Simulation summary

Calculations on bilayer Al₂Te₃ in the α-In₂Se₃ structure, fourfold sides pointing away from the interface, on the sliding path from AbBcA BaCcB to AbBcA CbAaC stacking (site letters run upward through the stack, cations lowercase and anions uppercase) with r2SCAN+rVV10 (remark: not checked against measurements) yield an a (constrained to the monolayer lattice constant a_ML) of 4.085 Å, an absolute value of the vacuum potential step across an isolated α-In₂Se₃-type Al₂Te₃ layer held at this lattice of 1.431 V, a change in the electrostatic potential step (top vacuum minus bottom vacuum) of -83.4 mV, a magnitude of ΔP_2D/2 on switching (out-of-plane dipole per unit area) of 0.369 pC/m, an interlayer cohesive energy of 15.77 meV Å⁻² and a maximum lateral force per unit area during interlayer sliding of 278 MPa.
Calculations on an O vacancy with added H near the interface of amorphous Al₂O₃ on β-Ga₂O₃(2̄01) (distance from interface 1 into the amorphous Al₂O₃: 1.4 Å) with hybrid DFT (HSE06) (remark: one site in one model) yield a net spin moment, q = +1 of 0.00 μ_B, a minimum bond length at the H atom (H–Al bond), charge state +1 of 1.771 Å and an IAO charge on the hydrogen atom (q = +1) of -0.26 e.